Calculated properties

optB86b-vdW run on hexagonal Co₃SrB₂ (P6/mmm), neutral strontium vacancy, 36-atom cell, from the pure elements (remark: doubtful: it includes the strain energy of another functional's geometry) finished: formation enthalpy = -0.05 eV